DFT results

amorphous InGaZnO4 (cooled at 270 K/ps), Zn atom (bonded to 4 O at 1.88 to 2.17 Å), defect-free, quenched sample 1 by HSE06 on r2SCAN geometries (remark: such values missed their lab check; a learned potential made the glass; the sign means little, as η is near 1) => QCC C_Q for Zn-67 39.4 MHz